First-principles data

## La2S3 (R-3c)
DFT-r2SCAN results
density: 4.167 g/cm³
mean distance to the nearest neighbour: 2.866 Å
lattice constant a: 7.362 Å
lattice constant c: 19.05 Å
mean distance from the S site to its 4 nearest neighbours: 2.905 Å
experimental value: La2S3 (γ, I-43d): density = 4.93 g/cm³

## ordered Zn0.25Hg0.75Se (Amm2)
DFT-r2SCAN results
density: 7.362 g/cm³
mean distance to the nearest neighbour: 2.569 Å
lattice constant a: 4.262 Å
lattice constant b: 8.564 Å
lattice constant c: 12.15 Å
mean distance from the Se site to its 4 nearest neighbours: 2.624 Å